DFT results

Formula	Space group	Case	measured	Theory	Remark	Result
mercury selenide	#31	-	HgSe (F-43m): formation enthalpy = -43.3 kJ/mol	DFT (PBEsol)	-	E_form -0.1 eV/atom
Ag₃Al	#12	-	-	DFT-LDA	-	near-Fermi-level density of states (DOS, window half-width ≈ 0.2 eV) 0.270 states/eV per atom
Pt₂Pd	#139	-	-	HSE12	-	near-Fermi-level density of states (DOS, window half-width ≈ 0.4 eV) 1.010 states/eV per atom
RbAlO2	I-42d	(110) surface, 11.9 Å film	-	r2SCAN meta-GGA	-	CBM depth below vacuum 1.3 eV
In₂Te(010)	#63	19.4 Å slab	-	DFT-LDA	doubtful: it includes the strain energy of another functional's geometry	surface energy γ 0.5 J m⁻²
Ru₂Co₃Ni(112̄0)	#156	6.5 Å slab	-	HSE06 hybrid DFT	doubtful	work function φ 4.4 eV
Ca2Cu3AlGe4	P-4m2	neutral N interstitial, 30-atom cell, from the pure elements	-	r2SCAN meta-GGA	-	formation energy 1.1 eV
TaMoReSe₆	#8	-	-	HSE06+D3	-	unit-cell edge length a 13.34 angstrom; unit-cell edge length b 3.289 angstrom; length of lattice vector c 10.03 angstrom; mass density 8.403 g/cm3; ⟨d_NN⟩ 2.506 angstrom; β (conventional cell) 122.7 degrees
r-BN	R3m	neutral H interstitial, 50-atom cell, B-rich	-	DFT-LDA	doubtful: it includes the strain energy of another functional's geometry	formation energy 2.8 eV
BaYPd₂Ga₂(112̄0)	#164	9.0 Å slab	-	DFT (PBEsol)	-	near-Fermi-level density of states (DOS, window half-width ≈ 0.2 eV) 0.779 states/eV per atom
ordered Sn₀.₂₅Ge₀.₇₅(100)	#5	10.4 Å thick hydrogen-passivated film	-	HSE06 hybrid DFT	doubtful: it includes the strain energy of another functional's geometry	excess energy per unit surface area vs. the bulk and free H₂ molecules 0.323 J m⁻²
Ru₂CoCu	#187	-	-	HSE06 hybrid DFT	-	calculated bandgap 0.0 eV